{"formula": "CsAgZnSe₂", "sg": "No. 67", "xc": "PBEsol", "remark": "without LO-TO splitting", "highest-frequency Γ mode without LO–TO splitting [cm^-1]": 244}
{"formula": "MoRu₂Zn", "sg": "No. 225", "xc": "AM05", "remark": "without LO-TO splitting", "highest-frequency Γ mode without LO–TO splitting [cm^-1]": 236}
{"formula": "MgY₂Ni₉", "sg": "No. 160", "xc": "SevenNet-0 (machine-learned potential)", "remark": "without LO-TO splitting", "highest-frequency Γ mode without LO–TO splitting [cm^-1]": 312}
{"formula": "Pt₅CuSi", "sg": "No. 123", "xc": "SG4", "remark": "without LO-TO splitting", "highest-frequency Γ mode without LO–TO splitting [cm^-1]": 398}
{"formula": "FeCu7", "sg": "Fm-3m", "xc": "MACE-MPA-0 (machine-learned potential)", "remark": "without LO-TO splitting", "highest-frequency Γ mode without LO–TO splitting [cm^-1]": 240}
{"formula": "NiTlS", "sg": "No. 12", "xc": "PET-OMat-S (machine-learned potential)", "remark": "without LO-TO splitting", "highest-frequency Γ mode without LO–TO splitting [cm^-1]": 378}
{"formula": "Hg₄S₃Se", "sg": "No. 115", "xc": "Stillinger-Weber (force field)", "remark": "without LO-TO splitting", "highest-frequency Γ mode without LO–TO splitting [cm^-1]": 345}
{"formula": "Ta₄Co₅", "sg": "No. 139", "xc": "PET-OMat-S (machine-learned potential)", "remark": "without LO-TO splitting", "highest-frequency Γ mode without LO–TO splitting [cm^-1]": 255}
{"formula": "C₄H₅N₃O₂", "sg": "No. 1", "case": "at a pressure of 6 GPa", "xc": "rVV10", "remark": "without LO-TO splitting", "highest-frequency Γ mode without LO–TO splitting [cm^-1]": 3195}
{"formula": "HfZr₅N₅", "sg": "No. 12", "xc": "PET-OMAD-S (machine-learned potential)", "remark": "without LO-TO splitting", "highest-frequency Γ mode without LO–TO splitting [cm^-1]": 548}
{"formula": "Ag₂SrSnSe₄", "sg": "No. 121", "xc": "PET-MAD-S 1.6 (machine-learned potential)", "remark": "without LO-TO splitting", "highest-frequency Γ mode without LO–TO splitting [cm^-1]": 230}
{"formula": "Pb₂Hg₃ZnS₆", "sg": "No. 156", "xc": "PBEsol", "remark": "without LO-TO splitting", "highest-frequency Γ mode without LO–TO splitting [cm^-1]": 295}
{"formula": "In₃Al₂GaN₅Sb", "sg": "No. 8", "xc": "PET-OMat-S (machine-learned potential)", "remark": "without LO-TO splitting", "highest-frequency Γ mode without LO–TO splitting [cm^-1]": 702}
{"formula": "HfZr2Cu", "sg": "P4/mmm", "xc": "PBEsol", "remark": "without LO-TO splitting", "highest-frequency Γ mode without LO–TO splitting [cm^-1]": 181}
{"formula": "Ca₂Rh", "sg": "No. 62", "xc": "HSE06", "remark": "without LO-TO splitting", "highest-frequency Γ mode without LO–TO splitting [cm^-1]": 225}
{"formula": "Al₈P₅As₃", "sg": "No. 38", "xc": "PBEsol", "remark": "without LO-TO splitting", "highest-frequency Γ mode without LO–TO splitting [cm^-1]": 447}
{"formula": "NaCaLuF6", "sg": "P3", "xc": "PBEsol", "remark": "without LO-TO splitting", "highest-frequency Γ mode without LO–TO splitting [cm^-1]": 432}
{"formula": "AuBiAs", "sg": "No. 198", "xc": "PET-OMAD-S (machine-learned potential)", "remark": "without LO-TO splitting", "highest-frequency Γ mode without LO–TO splitting [cm^-1]": 179}
{"formula": "C₁₀H₄Br₄N₂", "sg": "No. 9", "case": "at a pressure of 4 GPa", "xc": "r²SCAN+D3(BJ)", "remark": "without LO-TO splitting", "highest-frequency Γ mode without LO–TO splitting [cm^-1]": 3252}
{"formula": "Sn₃ZnSe₄", "sg": "No. 166", "xc": "PET-MAD-S 1.6 (machine-learned potential)", "remark": "without LO-TO splitting", "highest-frequency Γ mode without LO–TO splitting [cm^-1]": 175}
{"formula": "Co₅Cu₂Ag₇", "sg": "No. 123", "xc": "MACE-MPA-0 (machine-learned potential)", "remark": "without LO-TO splitting", "highest-frequency Γ mode without LO–TO splitting [cm^-1]": 192}
{"formula": "Fe₂AsI", "sg": "No. 160", "xc": "MACE-MPA-0 (machine-learned potential)", "remark": "without LO-TO splitting", "highest-frequency Γ mode without LO–TO splitting [cm^-1]": 249}
{"formula": "Cs₂SeI₆", "sg": "No. 225", "xc": "N12", "remark": "without LO-TO splitting", "highest-frequency Γ mode without LO–TO splitting [cm^-1]": 171}
{"formula": "Sr₃MoSe₆", "sg": "No. 12", "xc": "PET-MAD-S 1.6 (machine-learned potential)", "remark": "without LO-TO splitting", "highest-frequency Γ mode without LO–TO splitting [cm^-1]": 226}
{"formula": "MgCd3Se3Te", "sg": "Pmm2", "xc": "MACE-MPA-0 (machine-learned potential)", "remark": "without LO-TO splitting", "highest-frequency Γ mode without LO–TO splitting [cm^-1]": 198}
{"formula": "C₃₁H₁₆Br₂N₉", "sg": "No. 2", "xc": "r²SCAN+D3(BJ)", "remark": "without LO-TO splitting", "highest-frequency Γ mode without LO–TO splitting [cm^-1]": 3259}
{"formula": "Ba₃ZnSe₄", "sg": "No. 167", "xc": "MACE-MPA-0 (machine-learned potential)", "remark": "without LO-TO splitting", "highest-frequency Γ mode without LO–TO splitting [cm^-1]": 229}
{"formula": "Ag₆InSb", "sg": "No. 139", "xc": "r²SCAN", "remark": "without LO-TO splitting", "highest-frequency Γ mode without LO–TO splitting [cm^-1]": 134}
{"formula": "NiIn₄Ag", "sg": "No. 123", "xc": "PBEsol", "remark": "without LO-TO splitting", "highest-frequency Γ mode without LO–TO splitting [cm^-1]": 151}
{"formula": "PtAu15", "sg": "P-6m2", "xc": "SevenNet-l3i5 (machine-learned potential)", "remark": "without LO-TO splitting", "highest-frequency Γ mode without LO–TO splitting [cm^-1]": 128}
{"formula": "CuAgSn₆", "sg": "No. 148", "xc": "PBEsol", "remark": "without LO-TO splitting", "highest-frequency Γ mode without LO–TO splitting [cm^-1]": 195}
{"formula": "NiMn2NbO6", "sg": "P1", "xc": "PBEsol", "remark": "without LO-TO splitting", "highest-frequency Γ mode without LO–TO splitting [cm^-1]": 642}